## Sr2Cu2MgO2Se2 in I4/mmm
PBEsol results
E_form: -1.74 eV/atom